With rev-vdW-DF2, we obtain for TiMo₂S₂Se₄ (No. 156) (-1% [1-100] uniaxial strain) a cell volume per atom of 20.3 Å³/atom.
Calculations on PtSeO4 (Cmcm) with optB88-vdW yield a cell volume per atom of 12.2 Å³/atom.
Calculations on Y₂NiGe₃ (No. 191) (+3% (11-20) biaxial strain) with PET-OMat-S (machine-learned potential) yield a cell volume per atom of 20.6 Å³/atom.
With r²SCAN, we obtain for Nb₂AlN (No. 194) (+2.4% (10-10) biaxial strain) a cell volume per atom of 14.3 Å³/atom.